Q: What does rev-vdW-DF2 give for the band of the symmetric C-H stretch of CH3 bonded to C (one mode per cell) at the reacting site after the step O-H* + Si(nPr)Cl3 → O-Si(nPr)Cl2* + HCl on amorphous SiO2 with 4.1 OH per nm² (1.5 nm² cell) (remark: one small patch, and a learned potential made the glass; the product may have lower forms)?
A: The mean length of the stretching bonds is 1.102 Å.

Q: What does LAK on r2SCAN geometries give for an O atom (bonded to 1 In and 2 Ga; 3.93 Å from the defect) at interstitial H (charge +1; as a hydroxyl; nearest metals Zn at 2.4 Å, Zn at 2.5 Å, In at 2.6 Å, Ga at 2.6 Å and In at 2.7 Å) in amorphous In-Ga-Zn oxide (In:Ga:Zn = 1:3:2) (remark: such values missed their lab check; a learned potential made the glass)?
A: The quadrupole coupling C_Q of ¹⁷O is 6.09 MHz.

Task: estimate the RPBE at r2SCAN's lattice result for the N–Se complex (N(Si)–Se(Si)) in diamond cubic silicon in Fd-3m (q = +1, C3v).
Answer: mean distance from N to 3 Si neighbours (for the defect's N, 64-site cell) 1.850 Å

Task: estimate the ωB97M-V//ωB97X-D3(BJ) result for the reaction Rh(SiH3)(CO)2⁺(g) → Rh(SiH3)(CO)⁺(g) + CO(g) (remark: not checked against measurements).
Answer: dissociation energy at 0 K 1.34 eV